Calculated properties

At the SG4 level, cubic LiTaRuSi (F-43m, #216) shows a lowest optical-branch frequency at the BZ center (negative for an imaginary mode) of 215.2 cm^-1, a relative permittivity εr (electronic contribution, averaged over directions) of 20.92, a directionally averaged long-wavelength refractive index of 4.574 and a signed birefringence (nε − nω) of 0.000. At the MACE-MPA-0 (machine-learned potential) level, cubic WNi4Al (F-43m, #216) (in the unit cell of WMn4Al) shows a shear modulus (VRH average) of 69.40 GPa, a VRH-averaged elastic modulus E of 185.2 GPa, an elastic modulus C11 of 253.8 GPa, an elastic modulus C12 of 152.1 GPa, an elastic modulus C44 of 85.44 GPa and an isotropic Poisson ratio (VRH) of 0.334. At the PET-OMAD-S (machine-learned potential) level, Y6AsBi3Sb2 (C2) (+3% uniaxial strain along [100], other dimensions held) shows an elastic strain energy of 7.960 meV per atom and a uniaxial stress (tension positive) of 2.913 GPa. At the r²SCAN+D3(BJ)-ATM level, BaCaV2O7 (C2) shows a calculated Eg of 3.73 eV. According to r²SCAN, orthorhombic NbNiGe (Pnma, #62) ((001) in-plane biaxial strain of -2%) has a mean atomic volume of 13.8 Å³/atom. At the r²SCAN level, rhombohedral B7NP6 (R3m, #160) shows a density ρ of 3.008 g/cm³, an average nearest-neighbour interatomic distance of 1.877 Å, a cell parameter a of 3.136 Å, a c-axis lattice parameter of 53.57 Å and an average B-site bond length (first coordination sphere) of 1.916 Å. At the r²SCAN+rVV10 level, 1T-niobium disulfide (-1.5% strain along [0001], no Poisson relaxation) shows a N(E) within ~0.2 eV of EF of 0.596 states/eV per atom and an average vF of 4.574 10⁵ m/s. According to AM05, monoclinic ZrIr3Ge2Si2 (Pm, #6) has a N(E) within ~0.2 eV of EF of 0.470 states/eV per atom. According to r²SCAN, LaCuO3 (Pm-3m) has a cell parameter a of 3.841 Å, a density ρ of 7.341 g/cm³, an average nearest-neighbour interatomic distance of 2.079 Å, a shortest Cu–neighbor distance in the first coordination shell of 1.920 Å and a longest Cu bond length in the first coordination shell of 1.920 Å. According to r²SCAN, orthorhombic HfRhSn (Pnma, #62) has a N(E) within ~0.4 eV of EF of 0.534 states/eV per atom, a shear modulus (VRH average) of 52.08 GPa, a VRH-averaged elastic modulus E of 138.1 GPa, an isotropic Poisson ratio (VRH) of 0.326, a polycrystalline P-wave velocity of 4.177 km/s and a vt (polycrystal) of 2.122 km/s. At the r²SCAN level, hexagonal Cs4K2SbP (P-6m2, #187) shows a shear modulus (VRH average) of 5.75 GPa, a VRH-averaged elastic modulus E of 14.88 GPa, an elastic modulus C11 of 20.92 GPa, an elastic modulus C12 of 9.98 GPa and an elastic modulus C13 of 6.23 GPa. At the GGA-PBEsol level, rhombohedral HgGaSbTe (R3m, #160) shows a ΔEf of -0.13 eV per atom.